crystal & symmetry & system & theory & longest distance from Ge to its first shell of neighbours [Å] & strain normal to the (001) plane [%] \\
\hline
ordered Ge$_{0.25}$Si$_{0.75}$ & Pmn2$_{1}$, orthorhombic & -0.75% biaxial strain parallel to (001) & GGA-PBEsol & 2.395 & 0.590 \\